tetragonal Ga2SnTe (#122); G0W0@HSE06 with spin-orbit coupling; inversion energy by G0W0 (negative if inverted): 0.64 eV; margin of the class by G0W0: 0.64 eV